reaction SiF* → F* + Si* on Si-terminated ZrSi2(021) (axes c < a < b) by optB88-vdW//rev-vdW-DF2 (remark: not checked against measurements) → energy change of the surface reaction, each species adsorbed on its own -0.04 eV
elementary step HCOOH* → CHOH* + O* on (CH₃)₃CN-covered Mo(321) with 3.0 preadsorbed (CH₃)₃CN per nm², surface cell area 1.67 nm² by optB88-vdW//rev-vdW-DF2 (remark: not checked against measurements; the layer rearranges into a lower form than its reference; the layer has a lower arrangement that the search missed; the search may have missed a lower arrangement of the layer) → energy change of the surface reaction, each species adsorbed on its own -1.08 eV